DFT (r2SCAN) run on wurtzite GaN, As substituting for N complexed with F substituting for N, charge 0, atom: Ga with 2 N at 1.98 to 1.99 Å, 1 As at 2.33 Å, 1 Ga at 2.48 Å and 1 F at 2.57 Å, 2.3 Å from the defect finished: Ga Bader charge q (ground state) = 0.87 e, defect-induced change in the Bader charge on gallium = -0.74 e
DFT (r2SCAN) run on beta-Ga₂O₃, C substituting for O complexed with an interstitial H atom, charge state -1, at the O site coordinated by 3 Ga at 1.84–1.94 Å finished: Bader charge on a single Ga atom at 3.1 Å from the defect centre = 1.99 e, Bader charge on a single O atom at 3.2 Å from the defect centre = -1.30 e, Bader charge on a single O atom at 3.3 Å from the defect centre = -1.30 e, Bader charge on a single O atom at 3.4 Å from the defect centre = -1.30 e, q_Bader(O) averaged over 2 atoms 3.5 Å from the defect center = -1.30 e